Simulation summary

According to optB88-vdW, the potassium rubidium lithium telluride KRb3Li4Te4 [#107] (remark: doubtful) has a hole mass (harmonic mean over directions) of 0.729 m_e.

According to PBEsol, a copper-on-iron substitution in L21 Co2FeAl (25% Cu substitution) has a density of states within about 0.4 eV of the Fermi level of 0.633 states/eV per atom, a spin polarisation near the Fermi level of -19.23 %, a net spin moment of the cell of 14.89 μB and a largest spin moment on one atom of 2.688 μB.

At the SG4 level, the Ti-Rh-Sn compound TiRh2Sn [#71] shows a volume of 15.3 Å³ per atom.

At the LDA level, a neutral Ge-on-Sn antisite in Sn2GeSi [I-42d] (32-atom cell, from the pure elements) (remark: doubtful: it includes the strain energy of another functional's geometry) shows a formation energy of 0.12 eV.

At the LDA level, a (010)-oriented surface of In3Ga2P2As3 [#8] (6.2 Å thick) shows an electron affinity of 4.77 eV.

At the r2SCAN level, the Ti-Rh-In compound Ti3Rh2In3 [#189] shows a lattice constant a of 7.278 Å and a lattice constant c of 3.069 Å.

At the PBEsol level, a (010)-oriented surface of zirconium titanium ruthenium nitride Zr2Ti3RuN6 [#12] (9.2 Å thick) shows a surface energy of 2.53 J/m².

At the r²SCAN-L level, I substituting for Te (next to 3 Cu and 2 Ti) in a sheet of Cu2TiTe3 (8.33% I) (remark: doubtful) shows a work function of 4.16 eV.